[rev-vdW-DF2] hydroxylated (101) face of α-cristobalite SiO₂ with 4.9 OH nm⁻² present as single silanols, band of the O-H stretch of hydrogen-bonded OH bonded to Si (one mode per cell) at the reacting site before the step O-HfCl3* + tBuOH → O-HfCl2(OtBu)* + HCl (earlier: HfCl4 binds at O-H and loses Cl as HCl), in-plane cell area of 1.6 nm² (remark: such values missed their lab check in r2SCAN+rVV10): harmonic vibrational wavenumber ν̃ = 3487 1/cm